With HSE06-D3(BJ) on r2SCAN+rVV10 geometries, we obtain for an antiparallel bilayer of SnSe2 on ZrSe2 midway between AbC AcB and AbC BaC stacking (sites lettered from the bottom, anions in capitals, strained to a common lattice) (remark: not checked against measurements) an electrostatic potential step (vacuum above minus below) of 11.9 mV. With HSE06-D3(BJ) on r2SCAN+rVV10 geometries, we obtain for a bilayer heterostructure of H-WSTe atop MoSe2 (stacking sequence AbA BaB, Te-W-S with Te at the interface) (atomic planes listed from the bottom, A/B/C for anions, layers strained to share one in-plane unit cell) (remark: not checked against measurements) an electrostatic potential step (vacuum above minus below) of -1399.0 mV. Calculations on a bilayer of WSSe (S-W-Se from the bottom) in AbA AbA stacking (stacking listed bottom to top, anions in uppercase) with optB86b-vdW (remark: not checked against measurements) yield an electrostatic potential step (vacuum above minus below) of 1403.8 mV. With rev-vdW-DF2, we obtain for the AbA AcB structure of the antiparallel (AP) bilayer with ZrS2 above H-MoTe2 (atomic planes listed from the bottom, A/B/C for anions, layers strained to share one in-plane unit cell) (remark: not checked against measurements; rough, as the gap is nearly or fully closed) an electrostatic potential step (vacuum above minus below) of -455.6 mV. With optB86b-vdW, we obtain for a parallel bilayer of Bi2Se3 on InSe in AbbA AbCaB stacking (atomic planes listed from the bottom, A/B/C for anions, layers strained to share one in-plane unit cell) (remark: not checked against measurements) an electrostatic potential step (vacuum above minus below) of -25.4 mV. Calculations on an antiparallel-stacked HfS2 bilayer in the AbC AcB configuration (+2% in-plane biaxial strain, sites labeled bottom to top, uppercase for anions and lowercase for cations) with HSE06-D3(BJ) on r2SCAN+rVV10 geometries (remark: not checked against measurements) yield an electrostatic potential step (vacuum above minus below) of 8.4 mV. Calculations on a parallel bilayer of HfS2 on ZrS2 in AbC AbC stacking (sites lettered from the bottom, anions in capitals, strained to a common lattice) with rev-vdW-DF2 (remark: not checked against measurements) yield an electrostatic potential step (vacuum above minus below) of 35.8 mV, an interlayer shear mode of rigid layers of 19.3 cm-1 and an interlayer breathing mode of rigid layers of 37.5 cm-1. With optB86b-vdW, we obtain for a parallel bilayer of ZrSe2 on GaSe midway between AbbA BcA and AbbA CaB stacking (atomic planes listed from the bottom, A/B/C for anions, layers strained to share one in-plane unit cell) (remark: not checked against measurements) an electrostatic potential step (vacuum above minus below) of -77.0 mV. With optB86b-vdW, we obtain for a vdW bilayer of Ga2Se3 with α-In2Se3-type layers stacked AcBbA BcCaB and their four-coordinate sides in contact (stacking listed bottom to top, anions in uppercase) (remark: not checked against measurements) an electrostatic potential step (vacuum above minus below) of -24.3 mV, an interlayer shear mode of rigid layers of 12.3 cm-1, an interlayer breathing mode of rigid layers of 22.6 cm-1 and a mean electrostatic potential at the upper layer's atoms minus the lower's of -25.3 mV. Calculations on the AbA BaC structure of the antiparallel (AP) bilayer with SnS2 above H-MoTe2 (atomic planes listed from the bottom, A/B/C for anions, layers strained to share one in-plane unit cell) with rev-vdW-DF2 in Quantum ESPRESSO on VASP's geometries (remark: not checked against measurements; rough, as the gap is nearly or fully closed) yield an electrostatic potential step (vacuum above minus below) of -243.7 mV. Calculations on an antiparallel-stacked ZrSe2 bilayer in the AbC AcB configuration (out-of-plane pressure of 1 GPa, stacking labeled bottom to top, anions in uppercase) with rev-vdW-DF2 (remark: not checked against measurements) yield an electrostatic potential step (vacuum above minus below) of 98.7 mV, an interlayer shear mode of rigid layers of 16.3 cm-1, an interlayer breathing mode of rigid layers of 39.2 cm-1 and a mean electrostatic potential at the upper layer's atoms minus the lower's of 82.7 mV. Calculations on the WSe2/H-WSTe heterobilayer (AbA CbC stacking, Janus layer Te–W–S, all listed bottom to top) (atomic planes listed from the bottom, A/B/C for anions, layers strained to share one in-plane unit cell) with HSE06-D3(BJ) on r2SCAN+rVV10 geometries (remark: not checked against measurements) yield an electrostatic potential step (vacuum above minus below) of -1428.1 mV. Calculations on a bilayer of PtSSe (S-Pt-Se from the bottom) on H-MoTe2 in AbA AbC stacking (atomic planes listed from the bottom, A/B/C for anions, layers strained to share one in-plane unit cell) with optB86b-vdW (remark: not checked against measurements) yield an electrostatic potential step (vacuum above minus below) of 507.4 mV. With HSE06-D3(BJ) on r2SCAN+rVV10 geometries, we obtain for a 5-layer stack of MoS2 in AbA BcB CbC BaB AcA stacking (stacking listed bottom to top, anions in uppercase) (remark: not checked against measurements) an electrostatic potential step (vacuum above minus below) of -153.6 mV and an out-of-plane 2D polarization (positive upward) of -1.360 pC/m. With rev-vdW-DF2, we obtain for bilayer MoSe2 (bottom)/WSSe (top, S-W-Se going up) with stacking sequence AbA BaB (atomic planes listed from the bottom, A/B/C for anions, layers strained to share one in-plane unit cell) (remark: not checked against measurements) an electrostatic potential step (vacuum above minus below) of 663.5 mV, an interlayer shear mode of rigid layers of 16.9 cm-1 and an interlayer breathing mode of rigid layers of 30.1 cm-1. With optB86b-vdW, we obtain for a parallel bilayer of PtSe2 on HfSe2 midway between AbC AbC and AbC BcA stacking (atomic planes listed from the bottom, A/B/C for anions, layers strained to share one in-plane unit cell) (remark: not checked against measurements) an electrostatic potential step (vacuum above minus below) of -17.0 mV. With optB86b-vdW, we obtain for bilayer α-In2Se3 with oppositely polarized layers (tetrahedral sides inward) in AcBbA BcCaB registry (-1% in-plane biaxial strain, sites labeled bottom to top, uppercase for anions and lowercase for cations) (remark: not checked against measurements; a layer's own planes slip at some shifts, so it may keep its form only by symmetry) an electrostatic potential step (vacuum above minus below) of -13.8 mV, an interlayer shear mode of rigid layers of 11.8 cm-1, an interlayer breathing mode of rigid layers of 21.1 cm-1 and a mean electrostatic potential at the upper layer's atoms minus the lower's of -14.1 mV. Calculations on parallel bilayer InSe with AbbA BccB stacking (out-of-plane pressure of 4 GPa, stacking labeled bottom to top, anions in uppercase) with rev-vdW-DF2 (remark: not checked against measurements) yield an electrostatic potential step (vacuum above minus below) of -13.6 mV, an interlayer shear mode of rigid layers of 23.7 cm-1, an interlayer breathing mode of rigid layers of 41.4 cm-1 and a mean electrostatic potential at the upper layer's atoms minus the lower's of -13.6 mV. With HSE06-D3(BJ) on r2SCAN+rVV10 geometries, we obtain for a 5-layer stack of WSe2 in AbA CaC AbA CaC AcA stacking (stacking listed bottom to top, anions in uppercase) (remark: not checked against measurements) an electrostatic potential step (vacuum above minus below) of 45.0 mV and an out-of-plane 2D polarization (positive upward) of 0.398 pC/m. Calculations on an antiparallel bilayer of boron phosphide on MoS2 in AbA Ac stacking (atomic planes listed from the bottom, A/B/C for anions, layers strained to share one in-plane unit cell) with rev-vdW-DF2 (remark: not checked against measurements) yield an electrostatic potential step (vacuum above minus below) of 175.2 mV. With rev-vdW-DF2, we obtain for a bilayer of MoSSe (S-Mo-Se from the bottom) midway between AbA BaB and AbA CbC stacking (stacking listed bottom to top, anions in uppercase) (remark: not checked against measurements) an electrostatic potential step (vacuum above minus below) of 1383.6 mV. With HSE06-D3(BJ) on r2SCAN+rVV10 geometries, we obtain for a bilayer of WSSe (S-W-Se from the bottom) on WSe2 in AbA AbA stacking (atomic planes listed from the bottom, A/B/C for anions, layers strained to share one in-plane unit cell) (remark: not checked against measurements) an electrostatic potential step (vacuum above minus below) of 717.1 mV. With HSE06-D3(BJ) on r2SCAN+rVV10 geometries, we obtain for a van der Waals stack of 5 WS2 monolayers in AbA-BcB-AbA-CaC-AcA registry (stacking listed bottom to top, anions in uppercase) (remark: not checked against measurements) an electrostatic potential step (vacuum above minus below) of 50.8 mV and an out-of-plane 2D polarization (positive upward) of 0.450 pC/m. With HSE06-D3(BJ) on r2SCAN+rVV10 geometries, we obtain for 1L HfSe2 on 1L ZrSe2 in parallel orientation with AbC BcA registry (atomic planes listed from the bottom, A/B/C for anions, layers strained to share one in-plane unit cell) (remark: not checked against measurements) an electrostatic potential step (vacuum above minus below) of 13.3 mV.